Simulation summary

[r2SCAN meta-GGA] Fe2NiAu (P4mm): net magnetic moment μ = 1.6 μ_B/atom